Calculated properties

[r²SCAN] Zn4N2BrCl (P21): density = 4.81 g/cm³, energy above competing phases = 1 meV/atom, cohesive energy = 2.84 eV/atom
[r²SCAN] tetragonal Cl1 Li4 (I41/amd): theoretical band gap = 0.00 eV